Simulation summary

* ZrMo2N (P4/nmm), on the lattice of ZrNb2N: DFT-PBEsol D(E) averaged from about 0.2 eV below to about 0.2 eV above EF 0.632 states/eV per atom